First-principles data

W alloyed with 4% Os in the unstrained state
functional: VASP (PBE) with frozen cores
remark: counted from the easy core
screw dislocation hard-core energy: 135 meV per b